First-principles data

GeSSe, sheet by LAK (remark: doubtful) -> CBM depth below vacuum 5.82 eV
AuCuSn2 (space group Pnnm), +1% uniaxial strain along [010] by DFT-r2SCAN -> D(E) averaged from about 0.2 eV below to about 0.2 eV above EF 0.314 states/eV per atom